{"compound": "MgAs2O6", "space_group": "Cmmm, No. 65", "method": "MACE-MPA-0 (machine-learned potential)", "Debye temperature derived from elastic moduli [K]": 664.6}
{"compound": "Hf2TaNbN4", "space_group": "P3m1, No. 156", "system": "P3m1 site ordering, fraction of unlike pairs = 10%", "method": "PET-MAD-S 1.6 (machine-learned potential)", "Debye temperature derived from elastic moduli [K]": 553.4}
{"compound": "Zr3Si3N8", "space_group": "R-3m, No. 166", "method": "PBEsol", "Debye temperature derived from elastic moduli [K]": 606.2}
{"compound": "spinel magnesium gallate", "space_group": "Fd-3m, No. 227", "method": "MACE-MPA-0 (machine-learned potential)", "Debye temperature derived from elastic moduli [K]": 574.0}
{"compound": "AlFe2Si", "space_group": "Fm-3m, No. 225", "method": "PBEsol", "remark": "doubtful", "Debye temperature derived from elastic moduli [K]": 688.3}
{"compound": "K2IBr", "space_group": "P4/mmm, No. 123", "method": "r2SCAN", "Debye temperature derived from elastic moduli [K]": 155.4}
{"compound": "In2Ga2SbAs3", "space_group": "Pm, No. 6", "method": "PET-OMat-S (machine-learned potential)", "Debye temperature derived from elastic moduli [K]": 248.7}
{"compound": "VNbC2", "space_group": "P4/mmm", "method": "PBEsol", "Debye temperature derived from elastic moduli [K]": 856.0}
{"compound": "In3Ga2Sb4As", "space_group": "Imm2, No. 44", "method": "PET-OMat-S (machine-learned potential)", "Debye temperature derived from elastic moduli [K]": 208.7}
{"compound": "ScGa2N3", "space_group": "Imm2, No. 44", "method": "PBEsol", "Debye temperature derived from elastic moduli [K]": 508.1}
{"compound": "Al3P2As", "space_group": "Imm2, No. 44", "method": "GFN1-xTB (tight binding)", "Debye temperature derived from elastic moduli [K]": 423.7}
{"compound": "SiGe", "space_group": "Imm2", "method": "PBE", "Debye temperature derived from elastic moduli [K]": 391.1}
{"compound": "Ir2Sb", "space_group": "Fm-3m", "method": "PBEsol", "Debye temperature derived from elastic moduli [K]": 269.4}
{"compound": "columbite-type tin dioxide", "method": "r2SCAN", "Debye temperature derived from elastic moduli [K]": 526.0, "observed": "SnO2 (P42/mnm): Debye temperature 570 K"}
{"compound": "Ga4P3As", "space_group": "Amm2, No. 38", "method": "MACE-MPA-0+D3(BJ) (machine-learned potential)", "Debye temperature derived from elastic moduli [K]": 366.9}
{"compound": "Cd3MnO4", "space_group": "Pm-3m, No. 221", "method": "MACE-MPA-0 (machine-learned potential)", "Debye temperature derived from elastic moduli [K]": 359.1}